Computed values

Ta$_3$Ru$_2$In$_3$ (space group P-62m)
functional: PBEsol
lowest zone-center optical phonon frequency (negative if imaginary): 82.30 cm-1